PBE+D3(BJ) predicts that HgCd2S2Se [#156] (remark: doubtful: the gap is so narrow that the bands may be crossed or inverted) has a theoretical smallest valence-to-conduction band gap at the same k-point of 0.043 eV.

DFT-LDA predicts that As incorporated on the Ge sublattice (2-fold site) in ordered Sn0.5Si1.5GeC [#25] ((001) biaxial strain ε∥ = +3% (ordered-cell indexing), 1 of 8 sublattice sites) has a DOS within ~0.4 eV of EF of 0.233 states/eV per atom.